DFT results

r2SCAN-D4/SMD//B3LYP-D4 gives acidic Zr–O hydrolysis (cluster: Zr(OH)3-OZr(OH)3, model for: ZrO2, etchant: aq. H3O⁺) (1 additional explicit water molecule(s), etchant 1 mol/L, hydrolysis pathway) (remark: this method missed its lab check; a structure keeps a stray imaginary mode; the metal has fewer neighbors than in many solids, so may react far more easily than its film; the metal may hold too few waters; with so few waters the barrier may be far off; ωB97M-V's barriers on metals are below measured ones; forms with a further bridge, which can be much lower, were left out) a Δ‡G at 25 °C (greatest increase from the reactants or any preceding local minimum) of 51.1 kJ mol⁻¹ and a log10 k (Eyring, per bond, k in s⁻¹, 25 °C, 1 M etchant) of 3.8.